Calculated properties

1. complex of one oxygen vacancy and 2 fluorine atoms near the a-Al2O3/a-InGaZnO4 interface, 6.6 Å deep in a-InGaZnO4, measured from interface 2: r²SCAN (remark: one site in one model; shallow levels aren't counted) stable charge across the gap of amorphous InGaZnO4 0.00 e
2. gaseous WH⁻, quintet, anion of: tungsten monohydride: ωB97X-D3(BJ) W-H distance 1.776 Å
3. SnBr3I → SnBr2I + Br (gas phase): r2SCAN-D4//ωB97X-D3(BJ) (remark: not checked against measurements) bond dissociation energy at 0 K 2.85 eV
4. CH3N(C)CHCH(a) → CH3N(C)CHC(a) + H(a) on CoAl(110)-Al/Co: rev-vdW-DF2 C-H distance in the transition state (breaking bond) 1.65 Å, magnitude of the transition state's imaginary frequency (rigid slab) 667 cm-1, net Bader charge on the adsorbate in the transition state -1.47 e, zero-point correction to the forward barrier -0.12 eV